PBEsol run on Si: silicon with 4 H added, structure d17113 finished: total energy change from the initial state = -0.23 eV